## dehydrated surface of amorphous SiO₂ with strained, exposed silicon sites and free OH groups at 1.4 nm⁻², band of the Si-O stretch of O bonded to Hf and Si (mixed with the Hf-O stretch of O bonded to Hf and Si; one mode per cell) at the reacting site after the step O-H* + HfCl4 → O-HfCl3* + HCl, 1.5 nm² cell
rev-vdW-DF2 results
remark: not checked against measurements; one small patch, and a learned potential made the glass; the product may have lower forms
out-of-plane IR intensity per cell: 100 km/mol

## β-Si3N4(0001) with 6.0 NH2 and 6.0 NH per nm², band of the rock of CH3 bonded to Si (mixed with the antisymmetric Si-C stretch of CH3 bonded to Si; the 3rd highest in wavenumber of 3 such; one mode per cell) at the reacting site after the step N-H* + SiMe2(NMe2)2 → N-SiMe2(NMe2)* + HNMe2, 1.5 nm² cell
DFT (PBEsol) results
remark: not checked against measurements; the product may have lower forms; rough, from few k-points
IIR per cell (in-plane, x + y): 2.3 km/mol

## (OH + H)/Si(100)-(2×1) with one pair on every dimer and all pairs oriented alike along the row, band of the bend of OH bonded to Si (mixed with the motion of the slab's own bonds; 2 modes per cell) at the reacting site before the step O-H* + Hf(NEtMe)4 → O-Hf(NEtMe)3* + HNEtMe, 1.2 nm² cell
DFT (PBEsol) results
remark: not checked against measurements
out-of-plane IR intensity per cell: 27 km/mol

## hydroxylated m-HfO₂(001) surface at a bridging OH coverage of 7.6 nm⁻², band of the O-H stretch of hydrogen-bonded OH bonded to two Hf (the higher in wavenumber of 2 such; one mode per cell) at the reacting site after the step O-H* + HfCl4 → O-HfCl3* + HCl, 1.1 nm² cell
DFT (PBEsol) results
remark: not checked against measurements; the product may have lower forms
out-of-plane IR intensity per cell: 2.8 km/mol